Computed values

* Cs2TiAs2O8 (Pnma, No. 62): r2SCAN atomic volume 20 Å³/atom